When a substitutional Mn impurity at the Cd site (MnCd) (site 1 of 5) in HgCd5S3Se3 in P3m1, #156 (1 of 15 replaced) is calculated with HSE06 hybrid DFT (remark: doubtful: it includes the strain energy of another functional's geometry), the ΔE_sub is -0.66 eV.

When Pd2Cd3In3 in Amm2 is calculated with SCAN (remark: doubtful: it includes the strain energy of another functional's geometry), the heat of formation is -0.29 eV atom⁻¹.